Relaxed structures from a DFT study of Fe on Ge's site in GeO2 (P42/mnm)

They can include metastable forms, forms that only their symmetry keeps from distorting, and reference structures, such as a clean host or a free molecule. Many lattices were held, and may come from another functional. Learned potentials proposed many of the starting structures, and made any amorphous part.

A supercell with the defect (1 Fe, 47 Ge and 96 O atoms, net moment 2 μB), relaxed in HSE06:
144
Lattice="0 8.8233 8.6103 8.8233 0 -8.6103 0 8.8233 -8.6103" pbc="T T T"
O 7.47 7.47 -14.351
O 7.969 5.265 -12.916
Ge 6.615 6.619 -12.915
O 5.266 7.97 -12.915
O 7.971 9.676 -12.915
O 7.47 7.47 -11.48
Ge 4.405 8.817 -11.484
O 5.762 10.174 -11.481
O 7.472 11.884 -11.481
O 7.968 5.264 -10.046
Ge 6.616 6.617 -10.045
O 5.261 7.966 -10.046
O 3.555 9.673 -10.046
O 7.969 9.677 -10.047
Ge 6.617 11.029 -10.049
O 5.266 12.381 -10.047
O 7.974 14.092 -10.046
Ge 8.821 0.002 -8.609
O 7.472 3.06 -8.609
Ge 4.413 4.41 -8.609
O 5.765 5.763 -8.609
O 3.059 7.471 -8.61
O 7.47 7.472 -8.611
Ge 4.41 8.822 -8.611
Ge 8.821 8.825 -8.612
O 5.763 10.175 -8.611
O 3.061 11.881 -8.611
O 7.471 11.883 -8.611
Ge 4.413 13.233 -8.612
O 5.765 14.586 -8.611
O 7.969 0.854 -7.174
Ge 6.618 2.206 -7.172
O 5.266 3.558 -7.174
O 3.558 5.265 -7.175
O 7.974 5.269 -7.174
Ge 2.206 6.617 -7.177
Ge 6.618 6.618 -7.175
O 0.853 7.97 -7.175
O 5.267 7.971 -7.174
O 3.559 9.678 -7.174
O 7.97 9.677 -7.174
Ge 2.206 11.03 -7.175
Ge 6.617 11.029 -7.177
O 5.265 12.381 -7.174
O 7.968 14.087 -7.174
Ge 6.616 15.441 -7.175
O 5.762 1.351 -5.74
O 3.058 3.059 -5.74
O 7.473 3.061 -5.74
Ge 4.411 4.412 -5.74
O 1.352 5.764 -5.74
O 5.764 5.765 -5.74
O 3.06 7.471 -5.74
O 7.475 7.47 -5.739
Ge 0 8.823 -5.74
Ge 4.41 8.822 -5.74
O 1.353 10.176 -5.74
O 5.765 10.177 -5.736
O 3.058 11.887 -5.739
O 7.469 11.881 -5.736
Ge 4.403 13.243 -5.744
O 5.759 14.589 -5.739
O 3.558 0.854 -4.305
Ge 2.207 2.204 -4.305
Ge 6.618 2.206 -4.305
O 0.853 3.557 -4.305
O 5.264 3.559 -4.305
O 3.558 5.266 -4.305
O 7.969 5.265 -4.305
Ge 2.206 6.618 -4.305
Ge 6.619 6.616 -4.305
O 0.854 7.969 -4.305
O 5.266 7.97 -4.305
O 3.558 9.678 -4.305
O 7.984 9.663 -4.305
Ge 2.204 11.031 -4.305
Ge 6.617 11.029 -4.305
O 0.854 12.38 -4.305
O 5.251 12.396 -4.305
O 3.535 14.111 -4.305
O 3.059 3.059 -2.87
Ge 0.001 4.413 -2.871
Ge 4.412 4.412 -2.87
O 1.352 5.764 -2.87
O 5.764 5.765 -2.87
O 3.06 7.471 -2.87
O 7.475 7.47 -2.871
Ge 0 8.823 -2.87
Ge 4.411 8.822 -2.871
O 1.353 10.176 -2.87
O 5.765 10.177 -2.874
O 3.058 11.887 -2.871
O 7.469 11.881 -2.874
Ge 0.007 13.242 -2.874
Ge 4.403 13.243 -2.866
O 1.359 14.594 -2.872
O 5.759 14.588 -2.871
O 3.053 16.288 -2.873
Ge 2.206 2.205 -1.435
O 0.852 3.557 -1.436
O 3.559 5.265 -1.436
Ge 2.206 6.617 -1.433
Ge 6.619 6.617 -1.435
O 0.853 7.97 -1.435
O 5.267 7.971 -1.436
O 3.559 9.678 -1.436
O 7.969 9.677 -1.436
Ge 2.206 11.03 -1.435
Ge 6.618 11.029 -1.434
O 0.857 12.385 -1.436
O 5.265 12.381 -1.436
O 3.559 14.087 -1.431
Ge 2.206 15.441 -1.442
O 0.852 16.794 -1.431
O 1.351 1.354 0.001
Ge 0.001 4.413 0.001
O 1.352 5.764 0
O 3.059 7.471 -0.001
O 7.47 7.472 0.001
Ge 4.411 8.822 0.001
O 1.351 10.177 -0.001
O 5.764 10.175 0.001
O 3.061 11.881 0.001
Ge 0.001 13.236 -0.001
O 1.352 14.587 0
O 0.857 3.562 1.436
O 3.559 5.264 1.431
Ge 2.206 6.618 1.442
O 0.853 7.971 1.431
O 5.261 7.966 1.436
O 3.555 9.673 1.436
Ge 2.206 11.028 1.435
O 0.852 12.38 1.436
Ge 0.007 4.419 2.874
O 1.359 5.77 2.872
O 3.053 7.464 2.872
Ge 0.008 8.815 2.866
Ge 4.405 8.816 2.874
O 1.354 10.171 2.871
Ge 0.001 13.236 2.871
Fe 2.206 6.617 4.305
O 0.876 7.947 4.305
Ge 0.008 8.815 5.745
O 1.354 10.171 5.739

A supercell with the defect (1 Fe, 47 Ge and 96 O atoms, net moment 4 μB), relaxed in HSE06:
144
Lattice="0 8.8233 8.6103 8.8233 0 -8.6103 0 8.8233 -8.6103" pbc="T T T"
O 7.471 7.471 -14.357
Ge 8.821 8.825 -14.347
Ge 6.62 6.62 -12.918
O 7.969 9.677 -12.917
O 7.472 7.472 -11.482
Ge 4.416 8.825 -11.48
O 5.768 10.172 -11.484
O 7.474 11.878 -11.484
Ge 8.821 13.231 -11.48
O 5.268 12.378 -10.055
O 7.967 5.266 -10.045
Ge 6.617 6.617 -10.046
O 5.266 7.967 -10.045
O 3.57 9.681 -10.048
O 7.97 9.677 -10.046
Ge 6.616 11.031 -10.047
O 7.966 14.076 -10.048
O 7.47 3.061 -8.61
Ge 4.412 4.411 -8.61
O 5.762 5.762 -8.61
O 3.061 7.47 -8.611
O 7.471 7.471 -8.61
Ge 4.415 8.828 -8.61
O 5.767 10.175 -8.61
O 7.472 11.879 -8.61
Ge 8.819 13.232 -8.61
O 7.972 0.852 -7.18
Ge 6.608 2.215 -7.179
O 5.264 3.559 -7.175
O 3.56 5.263 -7.175
O 7.967 5.267 -7.175
Ge 2.217 6.607 -7.18
Ge 6.617 6.617 -7.175
O 0.848 7.975 -7.185
O 5.266 7.967 -7.175
O 3.571 9.681 -7.173
O 7.97 9.677 -7.175
Ge 2.22 11.043 -7.183
Ge 6.616 11.031 -7.173
O 5.269 12.378 -7.166
O 7.966 14.076 -7.173
Ge 6.603 15.427 -7.183
O 5.768 1.349 -5.745
O 3.06 3.059 -5.738
O 7.474 3.056 -5.745
Ge 4.412 4.411 -5.737
O 1.348 5.77 -5.746
O 5.764 5.764 -5.738
O 3.053 7.476 -5.746
O 7.472 7.472 -5.739
Ge 4.415 8.826 -5.741
O 1.352 10.175 -5.747
O 5.769 10.172 -5.736
O 3.06 11.884 -5.738
O 7.475 11.877 -5.736
Ge 4.412 13.234 -5.74
Ge 8.821 13.231 -5.741
O 5.763 14.586 -5.738
O 3.559 0.854 -4.305
Ge 6.618 2.205 -4.307
O 0.855 3.56 -4.305
O 5.266 3.557 -4.307
O 3.556 5.267 -4.308
O 7.969 5.264 -4.305
Ge 2.204 6.62 -4.308
Ge 6.62 6.62 -4.302
O 0.852 7.971 -4.308
O 5.263 7.968 -4.305
O 3.56 9.678 -4.305
O 7.971 9.676 -4.302
Ge 2.203 11.026 -4.308
Ge 6.62 11.027 -4.302
O 0.854 12.383 -4.305
O 5.267 12.379 -4.302
O 3.557 14.089 -4.303
O 7.968 14.087 -4.305
O 5.264 16.792 -4.306
O 3.06 3.061 -2.873
Ge 0.002 4.416 -2.869
Ge 4.411 4.412 -2.87
O 1.348 5.769 -2.875
O 5.763 5.763 -2.873
O 3.054 7.475 -2.875
O 7.471 7.471 -2.863
Ge 0 8.823 -2.868
Ge 4.408 8.821 -2.869
O 1.351 10.175 -2.872
O 5.77 10.171 -2.864
O 3.06 11.883 -2.872
O 7.476 11.877 -2.864
Ge 4.412 13.235 -2.874
O 1.349 14.591 -2.866
O 5.764 14.587 -2.872
O 3.055 16.297 -2.866
Ge 2.22 2.22 -1.427
O 0.858 3.571 -1.438
O 3.555 5.269 -1.445
Ge 2.207 6.616 -1.437
Ge 6.604 6.604 -1.427
O 0.854 7.97 -1.435
O 5.253 7.966 -1.438
O 3.557 9.68 -1.435
O 7.975 9.672 -1.425
Ge 2.206 11.029 -1.436
Ge 6.607 11.039 -1.43
O 0.857 12.38 -1.435
O 5.264 12.383 -1.436
O 3.56 14.087 -1.436
Ge 2.215 15.431 -1.432
O 0.852 16.795 -1.429
Fe 0 0 0
O 1.409 1.409 0
O 3.09 3.091 0
Ge 0.004 4.415 0
Ge 4.412 4.412 0
O 5.733 5.733 0
O 1.352 5.767 0
O 7.414 7.415 0
O 3.056 7.472 0
Ge 0 8.823 0
Ge 4.408 8.819 0
O 1.353 10.176 0
O 5.762 10.177 0
O 3.062 11.885 0
O 1.353 14.585 0
O 0.857 3.57 1.438
O 3.555 5.268 1.445
Ge 2.208 6.616 1.437
O 0.854 7.97 1.435
O 5.253 7.966 1.438
O 3.557 9.68 1.435
Ge 2.206 11.029 1.436
O 0.857 12.38 1.435
Ge 0.002 4.416 2.869
O 1.349 5.768 2.874
O 3.055 7.474 2.874
Ge 0 8.823 2.868
Ge 4.408 8.821 2.869
O 1.351 10.175 2.872
Ge 2.205 6.618 4.307
O 0.854 7.969 4.307
Ge 2.203 11.026 4.308
Ge 0.002 8.822 5.737
O 1.352 10.176 5.747
